Simulation summary

Q: What does PET-OMAD-S (machine-learned potential) give for K2InAsI6 (space group No. 146)?
A: The mean atomic volume is 40.7 A^3/atom.

Task: estimate the HSE06 result for ZrPdGe (space group No. 187).
Answer: density of states N(E) averaged over approximately EF ± 0.2 eV 0.300 states/eV per atom, average band velocity magnitude at EF 6.298 10⁵ m/s, Hill-averaged shear modulus GH 70.71 GPa, E_VRH 184.4 GPa, energy relative to the Pnma phase 122.8 meV/atom and isotropic Poisson ratio (VRH) 0.304

Task: estimate the HSE06 result for CdSc2O4 (space group No. 227) (under 4 GPa).
Answer: lattice constant a 8.945 Å, calculated density 4.943 g/cm³, average distance from each atom to its closest neighbor 2.117 Å and average distance from the Sc site to its 6 nearest neighbors 2.108 Å

Q: What does HSE06+D3(BJ) give for SbAs5S3Se6 (space group No. 8) (under uniaxial strain of +1.5% in the [100] direction)?
A: The computed lowest direct band-gap energy E_dir is 1.027 eV.

Q: What does PET-MAD-S 1.6 (machine-learned potential) give for zinc-blende InSb (under biaxial strain of +1.6% in the (110) plane, other dimensions fixed)?
A: The total energy per atom referenced to zero strain is 5.903 meV/atom and the average in-plane normal stress (+ tensile, − compressive) is 1.607 GPa.

Task: estimate the HSE06 result for Gd2Sn2O7 (space group C2/m).
Answer: magnetization M 1.27 Bohr magnetons per atom

Q: What does PBEsol+DMFT give for MnRu2Al3 (space group No. 123) (using the MnFe2Al3 cell parameters)?
A: The highest long-lived on-site d-electron moment in the paramagnetic (PM) phase is 2.039 μB and the largest equal-time local magnetic moment of any d shell is 2.604 μB.

Task: estimate the SCAN result for LaSc3S6 (space group No. 44) (remark: doubtful: it includes the strain energy of another functional's geometry).
Answer: ΔEf -2.17 eV per atom